W₂SnO₈ (Cmmm) was studied in GGA-PBE, where its formation energy from the elements equals -1.8 eV per atom. Within MACE-MPA-0 (machine-learned potential), L12 AuCu₃ is found to have a formation energy from the elements of 0.0 eV per atom. Experimentally, AuCu3 (Pm-3m) has a formation enthalpy of -26.8 kJ/mol (L12). Within rVV10, Pb₄S₂SeTe (P2/m) (remark: doubtful: it includes the strain energy of another functional's geometry) is found to have a formation energy from the elements of -0.6 eV per atom. Within MACE-MPA-0 (machine-learned potential), ScInPI (P4mm) (remark: doubtful: it includes the strain energy of another functional's geometry) is found to have a formation energy from the elements of -0.6 eV per atom. Co9Al2Ge (P-3m1) was studied in GGA-PBEsol, where its formation energy from the elements equals -0.2 eV per atom. Within GGA-PBEsol, MoNbN₂ (P3̄m1) is found to have a formation energy from the elements of -0.9 eV per atom. Within MACE-MPA-0 (machine-learned potential), MoVTaC₃ (P3m1) is found to have a formation energy from the elements of -0.3 eV per atom. Ba2ZrNbO6 (Fm-3m) was studied in r²SCAN, where its formation energy from the elements equals -3.3 eV per atom. NbInS₄ (I4̄) was studied in r2SCAN+D3(BJ), where its formation energy from the elements equals -0.8 eV per atom. Within SevenNet-0+D3(BJ) (machine-learned potential), ordered Hf₀.₂₅Zr₀.₇₅S₂ (I4̄2m) is found to have a formation energy from the elements of -1.5 eV per atom. MgMnGe2N4 (Cm) was studied in DFT-LDA (remark: doubtful: it includes the strain energy of another functional's geometry), where its formation energy from the elements equals -0.3 eV per atom. Within GGA-PBE, ScYOsMg (F-43m) is found to have a formation energy from the elements of -0.1 eV per atom. Al₃NAs₂ (Imm2) was studied in LAK (remark: doubtful: it includes the strain energy of another functional's geometry), where its formation energy from the elements equals -0.7 eV per atom. Within GGA-PBE, Ag₃PSe₃ (R3c) is found to have a formation energy from the elements of -0.1 eV per atom. Within rev-vdW-DF2, Pb₄SSe₂Te (Pm) is found to have a formation energy from the elements of -0.5 eV per atom. MoNi (P4/mmm) was studied in GGA-PBE, where its formation energy from the elements equals 0.0 eV per atom.